Computed values

Crystal	Case	Functional	Remark	ΔΦ_Bn at the top interface vs. the unmodified interface [eV]
polar Pca2_1 Hf0.5Zr0.5O2(001) slab between the Ti faces of two TiN(111) electrodes shorted together	8 cation planes thick, ordered alloy, rock-salt TiN strained to the film, abrupt single-domain model, polarization relative to cubic fluorite, Pt in place of the metal of the electrode's first plane at the top interface, polarized away from the top interface	r²SCAN+rVV10	not checked against measurements; an electrode reconstructed; the film became distorted at an interface; the reference film became distorted at an interface	1.69
MFM capacitor at V = 0 (film: Pca21 Hf0.5Zr0.5O2 (001), both electrodes: W (110))	8 cation planes thick, ordered alloy, bcc W strained to the oxide's in-plane lattice, abrupt single-domain model, P relative to fluorite (cubic), top W electrode with its interface plane replaced by Ti, P away from the top interface	LDA on r²SCAN+rVV10 geometries	not checked against measurements	-0.34